Within DD-r2SCAN, Niᵢ in monoclinic HfO₂ (minimum-energy configuration at every charge state) (remark: not checked against measurements) is found to have an ε(+2/+1) − Ev of 3.11 eV, a pressure coefficient of the (+2/+1) transition level relative to the valence band maximum of 3 meV/GPa and a pressure coefficient of the energy separation from the (+2/+1) level up to the CBM of 4 meV/GPa. V_Al near the SiO₂/Al₀.₂₅Ga₀.₇₅N interface on the polar faces of Al₀.₂₅Ga₀.₇₅N (in Al₀.₂₅Ga₀.₇₅N, 3.9 Å from interface 2 (Al₀.₂₅Ga₀.₇₅N (000-1), N face, against SiO₂), 4 N neighbours) was studied in HISS (remark: one site in one model; a metastable level in HSE06; a broken-symmetry spin state; the same calculation in HSE06 missed its lab check), where its energy of the +1/0 transition level relative to the valence-band edge of Al₀.₂₅Ga₀.₇₅N equals 1.26 eV. Within HSE06, Cuᵢ in Si (electrically neutral, paramagnetic with 1 unpaired e⁻) is found to have a nearest-neighbor Cu–Si distance (4 Si atoms) of 2.42 Å, a stretching force constant between copper and each of its 4 nearest silicon atoms of 3.2 eV/Å², a copper–silicon separation for the 5th to 10th closest neighbouring silicon atoms of 2.73 Å and a bond-stretching force constant k between Cu and its 5th through 10th closest Si atoms of 0.8 eV/Å². Within r2SCAN+rVV10, (Y, Mo):HfO₂, antipolar orthorhombic Pbca, Y/(all cations) = 6.25%, Mo/(all cations) = 3.12% (zero stress, one Hf₂₉Y₂MoO₆₄ special quasirandom structure (SQS)) is found to have an effective coordination number (ECN) of Y of 6.8, an average bond length lav of Y of 2.262 Å, an effective coordination number (ECN) of Hf of 6.8, an average bond length lav of Hf of 2.133 Å, an effective coordination number (ECN) of Mo of 6.4 and an average bond length lav of Mo of 1.977 Å. Within r2SCAN molecular dynamics, one impact of a neutral 25 eV Ar atom on OH-terminated α-Al₂O₃(0001) with 15.3 bridging OH per nm² (perpendicular incidence, path 1.44 Å from H lying 0.8 Å above the top and 0.95 Å from O lying at the top itself, slab temperature 0 K, at the time of largest force on the projectile) (remark: one trajectory, not a mean) is found to have a force on the bombarding species of 18.3 eV/Å, a projectile–nearest O distance of 1.76 Å and a vertical distance of the projectile below the host's top atom (negative above it) of -1.16 Å. a Nb adatom on W(100) was studied in transition-state theory on r2SCAN+rVV10 (remark: this method missed its lab check on barriers; the slab's magnetism may be an artefact), where its rate constant k_hop(25 °C) per path, second easiest direction equals 3.2e-25 s⁻¹, its rate constant k_hop(100 °C) per path, second easiest direction equals 9.4e-18 s⁻¹, its rate constant k_hop(250 °C) per path, second easiest direction equals 3.1e-09 s⁻¹ and its rate constant k_hop(400 °C) per path, second easiest direction equals 0.00016 s⁻¹. The reaction O-H* + O-Mg(EtCp)* → (O)2Mg* + EtCpH (later ligand exchange; following O-H* + Mg(EtCp)2 → O-Mg(EtCp)* + EtCpH; the grafted Mg is bonded to one O and one OH of the surface) on OH-terminated amorphous SiO₂ (4.1 OH nm⁻²) (1.45 nm² surface cell) was studied in transition-state theory on rev-vdW-DF2//r2SCAN+rVV10 (remark: r2SCAN+rVV10 missed its lab check on barriers; one patch of a glass that a learned potential made; the products lie above the transition state), where its log10 of the rate constant of crossing the barrier in s⁻¹ from the start of the path at 100 °C equals 7.5, its log10 of the rate constant of crossing the barrier in s⁻¹ from the start of the path at 200 °C equals 8.6, its log10 of the rate constant of crossing the barrier in s⁻¹ from the start of the path at 300 °C equals 9.4 and its log10 of the rate constant of crossing the barrier in s⁻¹ from the start of the path at 400 °C equals 9.9. The band of the symmetric C-H stretch of CH3 bonded to Si (the higher in wavenumber of 2 such; 2 modes per cell) at the reacting site after the step SiMe3(NMe2) → SiMe3* + NMe2* on bare GaN(10-10) (1.0 nm² cell) was studied in r2SCAN+rVV10 (remark: the product may have lower forms), where its mean harmonic wavenumber weighted by IR intensity equals 3014 cm⁻¹, its anharmonic vibrational frequency in the Morse approximation equals 2886 cm⁻¹ and its harmonic frequency with H replaced by D equals 2169 cm⁻¹.